Calculated properties

Compound  Space group  Case  Method  Isotropic ¹³C hyperfine coupling constant [MHz]  ¹³C anisotropic hyperfine parameter b (A∥ = a + 2b) [MHz]  Atomic spin population (Voronoi partitioning) [electrons]  Atomic s spin population ρs (PAW sphere) [electrons]  Site-projected net spin of p character (PAW sphere) [electrons]
4H-SiC  P63mc  Co on Si's site, 4H polytype, charge -2, spin 3/2, on the hexagonal site of Si, about C3v symmetry, nucleus: C with 4 Si at 1.87 to 1.91 Å, 4.78 Å from the atom with the most spin, mean of 3 alike  HSE06  1.46  0.24  0.004  0.001  0.001